Relaxed structures from a DFT study of these cases:
- bis(ethylcyclopentadienyl)ruthenium adsorbed on a full inhibitor layer of acetone (bound by acetone → C3H5O* + ½ H2; 3.4 per nm²) on bare TiN(100)
- the reaction [C3H5O]* + Ru(EtCp)2 → EtCp* + [C3H5O]Ru(EtCp)* (Ru(EtCp)2 = bis(ethylcyclopentadienyl)ruthenium) at a full inhibitor layer of acetone (bound by acetone → C3H5O* + ½ H2; 3.4 per nm²) on bare TiN(100)
- bis(ethylcyclopentadienyl)ruthenium adsorbed on a full inhibitor layer of acetone (bound by acetone → C3H5O* + ½ H2; 3.4 per nm²), less one molecule per cell, on bare TiN(100)

They can include metastable forms and reference structures, such as a clean host or a free molecule. Learned potentials proposed many of the starting structures, and made any amorphous part.

A slab (C29H43N80O5RuTi80), relaxed in r2SCAN+rVV10 with the first 80 atoms held:
238
Lattice="13.3585 0 0 0 13.3585 0 0 0 27.5" pbc="T T F"
N 0 0 6
N 6.679 0 6
Ti 4.676 0.668 6
Ti 11.355 0.668 6
N 2.672 1.336 6
N 9.351 1.336 6
Ti 0.668 2.004 6
Ti 7.347 2.004 6
N 5.343 2.672 6
N 12.023 2.672 6
Ti 3.34 3.34 6
Ti 10.019 3.34 6
N 1.336 4.008 6
N 8.015 4.008 6
Ti 6.011 4.676 6
Ti 12.691 4.676 6
N 4.008 5.343 6
N 10.687 5.343 6
Ti 2.004 6.011 6
Ti 8.683 6.011 6
N 0 6.679 6
N 6.679 6.679 6
Ti 4.676 7.347 6
Ti 11.355 7.347 6
N 2.672 8.015 6
N 9.351 8.015 6
Ti 0.668 8.683 6
Ti 7.347 8.683 6
N 5.343 9.351 6
N 12.023 9.351 6
Ti 3.34 10.019 6
Ti 10.019 10.019 6
N 1.336 10.687 6
N 8.015 10.687 6
Ti 6.011 11.355 6
Ti 12.691 11.355 6
N 4.008 12.023 6
N 10.687 12.023 6
Ti 2.004 12.691 6
Ti 8.683 12.691 6
Ti 0 0 8.112
Ti 6.679 0 8.112
N 4.676 0.668 8.112
N 11.355 0.668 8.112
Ti 2.672 1.336 8.112
Ti 9.351 1.336 8.112
N 0.668 2.004 8.112
N 7.347 2.004 8.112
Ti 5.343 2.672 8.112
Ti 12.023 2.672 8.112
N 3.34 3.34 8.112
N 10.019 3.34 8.112
Ti 1.336 4.008 8.112
Ti 8.015 4.008 8.112
N 6.011 4.676 8.112
N 12.691 4.676 8.112
Ti 4.008 5.343 8.112
Ti 10.687 5.343 8.112
N 2.004 6.011 8.112
N 8.683 6.011 8.112
Ti 0 6.679 8.112
Ti 6.679 6.679 8.112
N 4.676 7.347 8.112
N 11.355 7.347 8.112
Ti 2.672 8.015 8.112
Ti 9.351 8.015 8.112
N 0.668 8.683 8.112
N 7.347 8.683 8.112
Ti 5.343 9.351 8.112
Ti 12.023 9.351 8.112
N 3.34 10.019 8.112
N 10.019 10.019 8.112
Ti 1.336 10.687 8.112
Ti 8.015 10.687 8.112
N 6.011 11.355 8.112
N 12.691 11.355 8.112
Ti 4.008 12.023 8.112
Ti 10.687 12.023 8.112
N 2.004 12.691 8.112
N 8.683 12.691 8.112
N 6.676 0.004 10.231
Ti 4.646 0.657 10.214
Ti 11.356 0.7 10.23
Ti 0.67 1.978 10.233
Ti 7.369 2.02 10.213
N 5.342 2.668 10.23
Ti 3.334 3.343 10.226
Ti 10.013 3.332 10.241
N 1.332 4.007 10.241
Ti 6.018 4.673 10.226
Ti 12.683 4.663 10.23
N 4.009 5.337 10.243
N 10.688 5.343 10.249
Ti 2.017 6.028 10.228
Ti 8.691 6.004 10.232
N 6.679 6.682 10.234
N 13.354 6.675 10.249
Ti 4.647 7.337 10.215
Ti 11.342 7.357 10.234
Ti 0.692 8.665 10.232
Ti 7.372 8.692 10.216
N 5.343 9.347 10.231
N 12.026 9.356 10.242
Ti 3.332 10.026 10.229
Ti 9.99 10.008 10.22
N 1.334 10.69 10.244
Ti 6.017 11.35 10.225
Ti 12.696 11.374 10.235
N 4.007 12.017 10.248
N 10.689 12.027 10.235
Ti 2.009 12.707 10.231
Ti 8.688 12.687 10.227
N 13.354 0.001 10.256
N 2.669 1.34 10.27
N 9.351 1.334 10.253
N 12.025 2.676 10.274
N 8.017 4.012 10.271
N 2.675 8.02 10.268
N 9.35 8.008 10.251
N 8.01 10.692 10.262
Ti 5.339 2.676 12.211
Ti 1.335 4 12.219
Ti 10.684 5.351 12.244
Ti 6.692 6.667 12.211
Ti 5.344 9.356 12.213
Ti 12.034 9.35 12.227
Ti 1.33 10.675 12.234
Ti 10.674 12.013 12.216
Ti 6.683 13.343 12.205
Ti 0.006 0.006 12.338
N 4.701 0.671 12.288
N 11.332 0.66 12.312
Ti 9.352 1.353 12.334
N 0.694 2.01 12.323
N 7.317 1.986 12.285
N 3.337 3.342 12.35
N 10.033 3.35 12.343
Ti 4.017 5.348 12.325
N 1.989 6.003 12.319
Ti 0.001 6.693 12.268
N 4.708 7.349 12.276
Ti 9.359 8.045 12.346
N 7.323 8.668 12.299
N 10.038 10.031 12.309
Ti 4.013 12.024 12.327
N 1.986 12.682 12.316
N 8.678 12.693 12.348
Ti 2.685 1.337 12.443
Ti 12.018 2.678 12.445
Ti 7.985 4.006 12.448
N 6.008 4.677 12.373
N 12.694 4.687 12.357
N 8.68 6.015 12.359
N 11.355 7.358 12.38
Ti 2.687 8.023 12.421
N 0.672 8.686 12.381
N 3.339 10.021 12.353
Ti 7.978 10.696 12.42
N 12.683 11.348 12.385
N 6.005 11.357 12.376
O 2.982 1.091 14.401
O 12.231 2.488 14.394
O 8.042 3.724 14.404
O 3.05 7.769 14.42
O 8.084 10.448 14.405
H 8.023 1.04 14.495
H 12.057 13.199 14.519
H 1.047 6.795 14.634
H 2.71 5.142 14.719
H 8.081 7.809 14.711
H 2.621 11.831 14.657
H 5.494 1.573 14.829
C 8.912 1.553 14.837
C 3.723 5.521 14.772
C 3.928 6.887 14.799
H 5.542 8.328 14.77
C 9.033 8.314 14.813
C 9.052 9.694 14.835
H 10.359 11.392 14.847
C 3.622 12.208 14.822
C 3.827 0.211 14.857
C 12.98 0.29 14.861
H 0.175 9.96 14.882
C 13.04 1.658 14.994
C 8.885 2.921 14.994
H 1.34 2.98 15.237
H 4.474 4.873 15.209
H 6.032 6.67 15.245
H 10.374 4.399 15.303
H 12.581 4.889 15.3
C 0.169 6.924 15.257
C 5.241 7.422 15.304
H 9.841 7.774 15.29
H 11.156 9.857 15.325
H 4.332 11.555 15.315
H 9.616 0.981 15.428
C 10.238 10.441 15.375
C 5.081 0.777 15.459
H 0.293 13.038 15.45
H 5.841 0.015 15.635
H 1.609 9.268 15.61
C 12.597 5.91 15.656
C 0.548 9.461 15.794
C 0.705 2.333 15.852
C 9.859 3.627 15.879
C 13.208 8.144 15.946
H 10.592 2.962 16.328
H 4.83 1.242 16.417
H 1.343 1.631 16.382
H 5.136 7.701 16.356
H 10.049 10.691 16.423
H 0.179 2.984 16.556
C 11.694 6.499 16.593
H 9.286 4.138 16.659
C 12.07 7.866 16.774
H 1.033 11.259 16.901
C 0.361 10.402 16.978
H 12.699 10.787 17.032
H 10.865 6.007 17.075
H 3.23 8.394 17.212
H 3.059 5.495 17.331
Ru 0.35 6.597 17.414
H 11.572 8.571 17.421
H 0.573 9.883 17.914
C 2.296 5.813 18.026
C 3.067 8.289 18.289
H 1.137 3.936 18.399
C 2.145 7.14 18.542
C 1.271 4.991 18.581
H 2.592 9.216 18.618
H 4.901 7.195 18.699
H 5.077 8.952 18.796
C 4.407 8.118 19.009
C 0.474 5.802 19.443
C 1.015 7.123 19.422
H 12.983 5.472 20.02
H 0.645 7.97 19.98
H 4.263 8.064 20.09

A slab (C15H25N80O5Ti80), relaxed in r2SCAN+rVV10 with the first 80 atoms held:
205
Lattice="13.3585 0 0 0 13.3585 0 0 0 25" pbc="T T F"
N 0 0 6
N 6.679 0 6
Ti 4.676 0.668 6
Ti 11.355 0.668 6
N 2.672 1.336 6
N 9.351 1.336 6
Ti 0.668 2.004 6
Ti 7.347 2.004 6
N 5.343 2.672 6
N 12.023 2.672 6
Ti 3.34 3.34 6
Ti 10.019 3.34 6
N 1.336 4.008 6
N 8.015 4.008 6
Ti 6.011 4.676 6
Ti 12.691 4.676 6
N 4.008 5.343 6
N 10.687 5.343 6
Ti 2.004 6.011 6
Ti 8.683 6.011 6
N 0 6.679 6
N 6.679 6.679 6
Ti 4.676 7.347 6
Ti 11.355 7.347 6
N 2.672 8.015 6
N 9.351 8.015 6
Ti 0.668 8.683 6
Ti 7.347 8.683 6
N 5.343 9.351 6
N 12.023 9.351 6
Ti 3.34 10.019 6
Ti 10.019 10.019 6
N 1.336 10.687 6
N 8.015 10.687 6
Ti 6.011 11.355 6
Ti 12.691 11.355 6
N 4.008 12.023 6
N 10.687 12.023 6
Ti 2.004 12.691 6
Ti 8.683 12.691 6
Ti 0 0 8.112
Ti 6.679 0 8.112
N 4.676 0.668 8.112
N 11.355 0.668 8.112
Ti 2.672 1.336 8.112
Ti 9.351 1.336 8.112
N 0.668 2.004 8.112
N 7.347 2.004 8.112
Ti 5.343 2.672 8.112
Ti 12.023 2.672 8.112
N 3.34 3.34 8.112
N 10.019 3.34 8.112
Ti 1.336 4.008 8.112
Ti 8.015 4.008 8.112
N 6.011 4.676 8.112
N 12.691 4.676 8.112
Ti 4.008 5.343 8.112
Ti 10.687 5.343 8.112
N 2.004 6.011 8.112
N 8.683 6.011 8.112
Ti 0 6.679 8.112
Ti 6.679 6.679 8.112
N 4.676 7.347 8.112
N 11.355 7.347 8.112
Ti 2.672 8.015 8.112
Ti 9.351 8.015 8.112
N 0.668 8.683 8.112
N 7.347 8.683 8.112
Ti 5.343 9.351 8.112
Ti 12.023 9.351 8.112
N 3.34 10.019 8.112
N 10.019 10.019 8.112
Ti 1.336 10.687 8.112
Ti 8.015 10.687 8.112
N 6.011 11.355 8.112
N 12.691 11.355 8.112
Ti 4.008 12.023 8.112
Ti 10.687 12.023 8.112
N 2.004 12.691 8.112
N 8.683 12.691 8.112
N 6.678 0.004 10.234
Ti 4.65 0.657 10.215
Ti 11.356 0.702 10.228
Ti 0.672 1.976 10.231
Ti 7.369 2.021 10.217
N 5.343 2.669 10.232
Ti 3.335 3.343 10.229
Ti 10.012 3.331 10.236
N 1.333 4.006 10.238
Ti 6.014 4.675 10.229
Ti 12.681 4.653 10.22
N 4.011 5.338 10.25
N 10.687 5.342 10.243
Ti 2.025 6.026 10.217
Ti 8.686 6.002 10.229
N 6.675 6.684 10.239
N 13.354 6.674 10.239
Ti 4.643 7.34 10.224
Ti 11.334 7.359 10.227
N 9.348 8.008 10.249
Ti 0.695 8.672 10.222
Ti 7.372 8.694 10.222
N 5.343 9.347 10.236
N 12.026 9.356 10.24
Ti 3.333 10.024 10.227
Ti 9.989 10.009 10.219
N 1.334 10.692 10.242
Ti 6.019 11.35 10.231
Ti 12.694 11.374 10.233
N 4.009 12.016 10.25
N 10.688 12.028 10.236
Ti 2.012 12.706 10.231
Ti 8.687 12.685 10.23
N 13.355 0 10.255
N 2.671 1.34 10.27
N 9.351 1.333 10.255
N 12.026 2.674 10.272
N 8.015 4.012 10.27
N 2.673 8.021 10.269
N 8.011 10.691 10.269
Ti 5.34 2.678 12.215
Ti 1.334 3.999 12.216
Ti 10.684 5.346 12.234
Ti 0 6.684 12.222
Ti 6.689 6.667 12.216
Ti 5.34 9.353 12.221
Ti 12.034 9.351 12.222
Ti 1.331 10.679 12.23
Ti 10.675 12.017 12.215
Ti 6.688 13.342 12.211
Ti 0.007 0.003 12.338
N 4.703 0.671 12.285
N 11.333 0.66 12.31
Ti 9.354 1.359 12.335
N 0.695 2.009 12.319
N 7.32 1.989 12.296
N 10.036 3.351 12.332
Ti 4.01 5.358 12.336
N 1.979 6.002 12.303
N 8.68 6.015 12.349
N 4.698 7.353 12.304
Ti 9.362 8.035 12.337
N 7.323 8.671 12.307
N 3.335 10.021 12.349
N 10.042 10.025 12.306
Ti 4.017 12.027 12.33
N 1.988 12.681 12.318
Ti 2.684 1.337 12.443
Ti 12.022 2.675 12.447
N 3.336 3.344 12.351
N 6.007 4.68 12.378
N 12.694 4.691 12.357
N 11.36 7.352 12.385
Ti 2.659 8.023 12.444
N 0.663 8.683 12.384
Ti 7.992 10.688 12.442
N 12.683 11.348 12.384
N 6.01 11.355 12.385
N 8.681 12.694 12.354
Ti 7.986 4.012 12.451
O 2.993 1.095 14.398
O 12.239 2.47 14.384
O 8.098 3.779 14.401
O 2.888 7.769 14.414
O 8.2 10.439 14.416
H 8.08 1.115 14.539
H 12.062 13.189 14.519
H 2.642 5.136 14.667
H 8.012 7.795 14.663
H 2.658 11.832 14.668
C 3.851 0.223 14.847
H 5.498 1.612 14.822
C 3.63 5.553 14.811
C 8.986 8.239 14.824
C 3.659 12.218 14.812
C 12.988 0.277 14.859
C 8.98 1.625 14.859
C 3.772 6.924 14.86
H 5.36 8.377 14.856
C 9.095 9.612 14.874
H 10.663 11.077 14.855
C 13.048 1.646 14.989
C 8.962 2.995 14.991
H 1.341 2.972 15.228
H 10.549 4.403 15.198
H 4.366 4.932 15.308
H 9.728 7.636 15.331
H 4.378 11.574 15.302
C 5.105 0.799 15.441
H 9.696 1.057 15.438
C 5.004 7.537 15.461
C 10.304 10.259 15.487
H 0.297 13.025 15.453
H 5.878 0.044 15.594
H 5.807 6.81 15.596
H 11.115 9.551 15.666
C 0.712 2.323 15.846
C 9.962 3.727 15.829
H 10.645 3.061 16.348
H 4.86 1.241 16.411
H 1.356 1.621 16.369
H 4.745 7.949 16.441
H 10.013 10.707 16.441
H 9.415 4.344 16.546
H 0.188 2.963 16.56

A slab (C29H43N80O5RuTi80), relaxed in r2SCAN+rVV10 with the first 80 atoms held:
238
Lattice="13.3585 0 0 0 13.3585 0 0 0 27.5" pbc="T T F"
N 0 0 6
N 6.679 0 6
Ti 4.676 0.668 6
Ti 11.355 0.668 6
N 2.672 1.336 6
N 9.351 1.336 6
Ti 0.668 2.004 6
Ti 7.347 2.004 6
N 5.343 2.672 6
N 12.023 2.672 6
Ti 3.34 3.34 6
Ti 10.019 3.34 6
N 1.336 4.008 6
N 8.015 4.008 6
Ti 6.011 4.676 6
Ti 12.691 4.676 6
N 4.008 5.343 6
N 10.687 5.343 6
Ti 2.004 6.011 6
Ti 8.683 6.011 6
N 0 6.679 6
N 6.679 6.679 6
Ti 4.676 7.347 6
Ti 11.355 7.347 6
N 2.672 8.015 6
N 9.351 8.015 6
Ti 0.668 8.683 6
Ti 7.347 8.683 6
N 5.343 9.351 6
N 12.023 9.351 6
Ti 3.34 10.019 6
Ti 10.019 10.019 6
N 1.336 10.687 6
N 8.015 10.687 6
Ti 6.011 11.355 6
Ti 12.691 11.355 6
N 4.008 12.023 6
N 10.687 12.023 6
Ti 2.004 12.691 6
Ti 8.683 12.691 6
Ti 0 0 8.112
Ti 6.679 0 8.112
N 4.676 0.668 8.112
N 11.355 0.668 8.112
Ti 2.672 1.336 8.112
Ti 9.351 1.336 8.112
N 0.668 2.004 8.112
N 7.347 2.004 8.112
Ti 5.343 2.672 8.112
Ti 12.023 2.672 8.112
N 3.34 3.34 8.112
N 10.019 3.34 8.112
Ti 1.336 4.008 8.112
Ti 8.015 4.008 8.112
N 6.011 4.676 8.112
N 12.691 4.676 8.112
Ti 4.008 5.343 8.112
Ti 10.687 5.343 8.112
N 2.004 6.011 8.112
N 8.683 6.011 8.112
Ti 0 6.679 8.112
Ti 6.679 6.679 8.112
N 4.676 7.347 8.112
N 11.355 7.347 8.112
Ti 2.672 8.015 8.112
Ti 9.351 8.015 8.112
N 0.668 8.683 8.112
N 7.347 8.683 8.112
Ti 5.343 9.351 8.112
Ti 12.023 9.351 8.112
N 3.34 10.019 8.112
N 10.019 10.019 8.112
Ti 1.336 10.687 8.112
Ti 8.015 10.687 8.112
N 6.011 11.355 8.112
N 12.691 11.355 8.112
Ti 4.008 12.023 8.112
Ti 10.687 12.023 8.112
N 2.004 12.691 8.112
N 8.683 12.691 8.112
N 6.676 0.004 10.231
Ti 4.647 0.658 10.214
Ti 11.355 0.701 10.228
Ti 0.67 1.977 10.234
Ti 7.369 2.02 10.213
N 5.342 2.668 10.231
Ti 3.334 3.344 10.228
Ti 10.012 3.332 10.241
N 1.333 4.007 10.24
Ti 6.017 4.674 10.226
Ti 12.683 4.662 10.23
N 4.009 5.338 10.247
N 10.688 5.342 10.248
Ti 2.017 6.027 10.227
Ti 8.69 6.003 10.231
N 6.678 6.682 10.236
N 13.354 6.674 10.247
Ti 4.646 7.338 10.217
Ti 11.343 7.356 10.233
N 9.35 8.008 10.25
Ti 0.691 8.663 10.231
Ti 7.372 8.692 10.218
N 5.344 9.347 10.233
N 12.026 9.356 10.242
Ti 3.333 10.027 10.226
Ti 9.99 10.007 10.218
N 1.333 10.69 10.244
Ti 6.018 11.35 10.226
Ti 12.695 11.374 10.234
N 4.007 12.018 10.247
N 10.688 12.027 10.233
Ti 2.01 12.708 10.23
Ti 8.687 12.686 10.228
N 13.354 0 10.256
N 2.669 1.341 10.27
N 9.35 1.333 10.253
N 12.025 2.676 10.274
N 8.016 4.012 10.27
N 2.674 8.021 10.267
N 8.01 10.691 10.264
Ti 5.338 2.677 12.212
Ti 1.337 3.996 12.219
Ti 10.683 5.349 12.243
Ti 6.694 6.668 12.212
Ti 5.343 9.354 12.215
Ti 12.037 9.35 12.226
Ti 1.33 10.68 12.23
Ti 10.675 12.013 12.213
Ti 6.684 13.343 12.206
Ti 0.004 0.006 12.337
N 4.702 0.671 12.286
N 11.331 0.659 12.308
Ti 9.351 1.354 12.334
N 0.692 2.009 12.326
N 7.317 1.985 12.285
N 10.031 3.35 12.343
Ti 4.021 5.357 12.332
N 1.991 6 12.312
Ti 13.355 6.689 12.267
N 4.706 7.355 12.286
Ti 9.363 8.041 12.341
N 7.325 8.668 12.305
N 3.338 10.023 12.348
N 10.039 10.029 12.3
Ti 4.016 12.025 12.328
N 1.986 12.682 12.317
N 8.679 12.692 12.349
Ti 2.685 1.334 12.442
Ti 12.016 2.677 12.444
N 3.338 3.344 12.353
Ti 7.982 4.005 12.446
N 6.008 4.679 12.371
N 12.694 4.684 12.357
N 8.68 6.014 12.358
N 11.356 7.356 12.38
Ti 2.672 8.028 12.424
N 0.669 8.688 12.386
Ti 7.981 10.693 12.424
N 12.683 11.348 12.384
N 6.007 11.356 12.379
O 2.993 1.091 14.402
O 12.204 2.468 14.394
O 8.026 3.726 14.403
O 2.964 7.789 14.409
O 8.124 10.438 14.409
H 8.045 1.043 14.491
H 1.012 6.483 14.495
H 12.026 13.178 14.532
H 2.782 5.139 14.695
H 8.111 7.794 14.741
H 10.465 11.324 14.736
H 2.647 11.831 14.662
H 5.499 1.597 14.832
C 8.924 1.568 14.839
C 3.763 5.586 14.789
C 3.87 6.962 14.837
C 9.064 8.299 14.826
H 5.459 8.424 14.794
C 9.094 9.678 14.825
C 3.648 12.211 14.815
C 3.845 0.216 14.852
C 12.953 0.269 14.864
C 13.02 1.638 14.985
C 8.873 2.935 15.003
H 1.324 2.953 15.179
C 0.216 6.694 15.2
H 12.405 4.789 15.29
H 4.532 4.989 15.265
H 9.883 7.757 15.287
H 11.202 9.799 15.326
C 10.302 10.417 15.326
H 4.363 11.563 15.307
H 9.634 1.006 15.433
H 10.247 4.504 15.385
C 5.099 7.601 15.42
H 0.273 13.02 15.449
C 5.1 0.786 15.45
H 5.869 0.029 15.606
H 5.906 6.883 15.583
C 12.568 5.79 15.662
C 0.704 2.313 15.815
H 0.753 8.765 15.828
C 9.814 3.653 15.914
C 0.111 7.906 15.953
H 1.353 1.613 16.335
H 10.605 3.016 16.3
H 10.113 10.753 16.349
H 4.853 1.231 16.419
H 4.835 8.05 16.382
H 0.2 2.974 16.524
H 9.227 4.063 16.742
C 11.843 6.453 16.701
C 12.396 7.764 16.889
H 12.687 10.579 16.932
H 2.452 4.025 17.149
H 11.01 6.045 17.255
Ru 0.557 6.251 17.32
H 3.473 6.473 17.523
H 10.851 9.013 17.632
H 2.57 9.038 17.709
C 2.075 4.765 17.838
C 11.895 8.783 17.871
C 12.709 10.07 17.898
C 2.619 6.068 18.04
H 0.395 9.87 18.139
H 12.317 10.762 18.645
C 0.951 4.62 18.706
H 3.988 8.587 18.658
C 2.972 8.982 18.724
H 0.324 3.747 18.8
H 11.875 8.335 18.869
C 1.841 6.741 19.034
H 3.04 9.994 19.125
C 0.805 5.839 19.438
C 2.101 8.097 19.608
H 1.143 8.587 19.811
H 0.046 6.048 20.178
H 2.586 7.976 20.584

A slab (C29H43N80O5RuTi80), relaxed in r2SCAN+rVV10 with the first 80 atoms held:
238
Lattice="13.3585 0 0 0 13.3585 0 0 0 27.5" pbc="T T F"
N 0 0 6
N 6.679 0 6
Ti 4.676 0.668 6
Ti 11.355 0.668 6
N 2.672 1.336 6
N 9.351 1.336 6
Ti 0.668 2.004 6
Ti 7.347 2.004 6
N 5.343 2.672 6
N 12.023 2.672 6
Ti 3.34 3.34 6
Ti 10.019 3.34 6
N 1.336 4.008 6
N 8.015 4.008 6
Ti 6.011 4.676 6
Ti 12.691 4.676 6
N 4.008 5.343 6
N 10.687 5.343 6
Ti 2.004 6.011 6
Ti 8.683 6.011 6
N 0 6.679 6
N 6.679 6.679 6
Ti 4.676 7.347 6
Ti 11.355 7.347 6
N 2.672 8.015 6
N 9.351 8.015 6
Ti 0.668 8.683 6
Ti 7.347 8.683 6
N 5.343 9.351 6
N 12.023 9.351 6
Ti 3.34 10.019 6
Ti 10.019 10.019 6
N 1.336 10.687 6
N 8.015 10.687 6
Ti 6.011 11.355 6
Ti 12.691 11.355 6
N 4.008 12.023 6
N 10.687 12.023 6
Ti 2.004 12.691 6
Ti 8.683 12.691 6
Ti 0 0 8.112
Ti 6.679 0 8.112
N 4.676 0.668 8.112
N 11.355 0.668 8.112
Ti 2.672 1.336 8.112
Ti 9.351 1.336 8.112
N 0.668 2.004 8.112
N 7.347 2.004 8.112
Ti 5.343 2.672 8.112
Ti 12.023 2.672 8.112
N 3.34 3.34 8.112
N 10.019 3.34 8.112
Ti 1.336 4.008 8.112
Ti 8.015 4.008 8.112
N 6.011 4.676 8.112
N 12.691 4.676 8.112
Ti 4.008 5.343 8.112
Ti 10.687 5.343 8.112
N 2.004 6.011 8.112
N 8.683 6.011 8.112
Ti 0 6.679 8.112
Ti 6.679 6.679 8.112
N 4.676 7.347 8.112
N 11.355 7.347 8.112
Ti 2.672 8.015 8.112
Ti 9.351 8.015 8.112
N 0.668 8.683 8.112
N 7.347 8.683 8.112
Ti 5.343 9.351 8.112
Ti 12.023 9.351 8.112
N 3.34 10.019 8.112
N 10.019 10.019 8.112
Ti 1.336 10.687 8.112
Ti 8.015 10.687 8.112
N 6.011 11.355 8.112
N 12.691 11.355 8.112
Ti 4.008 12.023 8.112
Ti 10.687 12.023 8.112
N 2.004 12.691 8.112
N 8.683 12.691 8.112
N 6.679 0.005 10.231
Ti 4.65 0.655 10.212
Ti 11.358 0.699 10.239
Ti 0.666 1.972 10.234
Ti 7.372 2.018 10.207
N 5.342 2.67 10.226
Ti 3.331 3.347 10.221
Ti 10.013 3.331 10.248
N 1.331 4.004 10.245
Ti 6.019 4.677 10.214
N 4.006 5.34 10.235
Ti 2.007 6.028 10.226
Ti 8.696 6.009 10.233
N 6.68 6.686 10.229
Ti 4.646 7.34 10.213
Ti 11.348 7.351 10.238
Ti 0.687 8.657 10.236
Ti 7.372 8.695 10.213
N 5.344 9.35 10.23
N 12.025 9.352 10.244
Ti 3.336 10.029 10.227
Ti 9.992 10.006 10.225
N 1.333 10.686 10.244
Ti 6.02 11.353 10.222
Ti 12.694 11.371 10.231
N 4.007 12.019 10.247
N 10.688 12.026 10.243
Ti 2.005 12.706 10.226
Ti 8.692 12.691 10.233
N 13.352 13.354 10.249
N 2.671 1.341 10.26
N 9.354 1.336 10.26
N 12.026 2.673 10.283
N 8.017 4.015 10.262
Ti 12.684 4.657 10.252
N 10.69 5.339 10.257
N 13.352 6.67 10.259
N 2.674 8.021 10.261
N 9.353 8.009 10.253
N 8.012 10.694 10.262
Ti 5.342 2.677 12.204
Ti 1.336 4.003 12.228
Ti 6.687 6.68 12.204
Ti 12.038 9.343 12.235
Ti 5.342 9.36 12.211
Ti 1.34 10.672 12.231
Ti 10.675 12.021 12.232
Ti 6.686 13.347 12.207
N 4.706 0.676 12.287
N 11.336 0.654 12.328
N 0.698 2.009 12.32
N 7.318 1.991 12.277
N 3.341 3.345 12.34
N 10.03 3.353 12.347
Ti 4.018 5.348 12.301
Ti 10.687 5.334 12.259
N 2 6 12.31
Ti 0 6.684 12.304
N 4.704 7.357 12.28
N 7.324 8.671 12.294
N 10.037 10.032 12.312
Ti 4.015 12.03 12.328
N 1.993 12.676 12.303
Ti 2.695 1.353 12.398
Ti 9.337 1.38 12.352
Ti 7.955 4.033 12.411
N 5.998 4.689 12.352
N 12.698 4.668 12.395
N 8.678 6.019 12.356
N 11.354 7.351 12.378
Ti 2.689 8.025 12.387
Ti 9.359 8.044 12.351
N 0.678 8.683 12.374
N 3.341 10.022 12.36
Ti 7.976 10.698 12.416
N 12.687 11.337 12.378
N 6.005 11.362 12.371
N 8.678 12.698 12.357
Ti 13.354 13.319 12.364
Ti 12.056 2.639 12.452
H 0.956 0.635 14.326
O 2.963 1.144 14.391
O 7.85 3.799 14.376
H 1.164 6.584 14.417
O 8.039 10.445 14.404
O 12.154 2.257 14.465
O 3.059 7.744 14.455
H 7.938 1.191 14.629
C 0.012 0.232 14.69
H 2.73 5.085 14.73
H 8.092 7.819 14.725
H 2.646 11.862 14.659
C 8.857 1.72 14.846
C 3.734 5.475 14.779
C 3.963 6.825 14.802
H 5.535 8.32 14.828
C 9.038 8.336 14.813
H 13.196 8.945 14.798
C 9.031 9.716 14.825
C 3.638 12.266 14.815
C 3.814 0.275 14.856
H 5.452 1.673 14.852
C 8.806 3.099 14.921
H 6.098 6.614 14.875
H 10.237 11.487 14.854
C 12.461 1.199 15.121
H 0.749 4.053 15.244
H 4.509 4.814 15.15
H 9.872 4.928 15.162
C 0.42 6.8 15.176
C 5.326 7.318 15.209
H 11.152 9.983 15.202
H 9.862 7.809 15.278
C 10.206 10.504 15.337
H 4.361 11.632 15.314
H 9.605 1.186 15.41
C 13.121 8.06 15.426
H 0.153 12.748 15.362
C 5.053 0.861 15.469
H 5.828 0.112 15.64
H 10.816 3.487 15.613
C 9.83 3.937 15.622
C 13.204 5.822 16.028
C 0.338 4.424 16.194
H 5.409 7.354 16.297
Ru 1.944 8.202 16.308
H 4.788 1.308 16.431
H 12.853 3.765 16.415
C 12.112 7.794 16.388
H 10.072 10.686 16.408
H 11.34 0.01 16.512
C 11.813 0.994 16.471
H 11.08 1.758 16.711
H 9.508 4.09 16.658
H 12.907 10.716 16.658
C 12.174 6.448 16.753
H 11.425 8.518 16.798
H 4.553 9.229 17.006
H 2.24 4.931 17.111
H 12.592 0.996 17.236
H 2.491 10.913 17.151
H 1.756 3.24 17.345
C 1.391 4.269 17.295
C 3.589 8.992 17.426
H 11.563 5.971 17.51
C 2.484 9.889 17.495
C 13.006 11.008 17.706
H 0.367 11.827 17.756
H 3.771 6.833 18.031
C 3.169 7.727 17.951
H 12.045 11.395 18.049
C 1.377 9.208 18.118
H 0.967 4.531 18.267
C 1.796 7.866 18.375
H 12.677 9.055 18.574
C 0.091 9.825 18.555
H 1.177 7.094 18.809
H 0.22 10.158 19.593
